[DFT (PBEsol)] CoNi in P-6m2, (11-20) surface, 7.3 Å film: surface energy = 2.9 J/m2